First-principles data

| formula | symmetry | theory | remark | result |
|---|---|---|---|---|
| MnVO$_{3}$ | Cc, monoclinic | r2SCAN+U | not an altermagnet | spin polarisation of a current along its best direction 0.00 %; largest altermagnetic splitting 0.00 eV; mean altermagnetic splitting 0.000 eV |
| Li$_{2}$CrVO$_{4}$ | P4$_{1}$22, tetragonal | r2SCAN+U | not an altermagnet | spin polarisation of a current along its best direction 0.00 %; largest altermagnetic splitting 0.00 eV; mean altermagnetic splitting 0.000 eV |
| Sr$_{3}$BiMn$_{2}$Ti$_{2}$O$_{12}$ | Cc, monoclinic | DFT (r2SCAN) | not an altermagnet | spin polarisation of a current along its best direction 0.00 %; largest altermagnetic splitting 0.00 eV; mean altermagnetic splitting 0.000 eV |
| LuTiO$_{3}$ | Cc, monoclinic | r2SCAN+U | not an altermagnet | spin polarisation of a current along its best direction 0.00 %; largest altermagnetic splitting 0.00 eV; mean altermagnetic splitting 0.000 eV |
| Mn$_{2}$O(PO$_{4}$) | C2/c, monoclinic | r2SCAN+U | not an altermagnet, but too close in energy to one to be ranked | spin polarisation of a current along its best direction 0.00 %; largest altermagnetic splitting 0.00 eV; mean altermagnetic splitting 0.000 eV |
| copper monoxide | P4$_{2}$/mmc, tetragonal | r2SCAN+U+rVV10 | not an altermagnet | spin polarisation of a current along its best direction 0.00 %; largest altermagnetic splitting 0.00 eV; mean altermagnetic splitting 0.000 eV |
| NbCoAl | Imma, orthorhombic | DFT (r2SCAN) | - | spin polarisation of a current along its best direction 0.00 %; largest altermagnetic splitting 0.00 eV; mean altermagnetic splitting 0.000 eV; lead of the best altermagnetic order over the best other -158.4 meV per magnetic atom |
| LaCu$_{2}$O$_{4}$ | C2/c, monoclinic | r2SCAN+U | not an altermagnet, but too close in energy to one to be ranked | spin polarisation of a current along its best direction 0.00 %; largest altermagnetic splitting 0.00 eV; mean altermagnetic splitting 0.000 eV |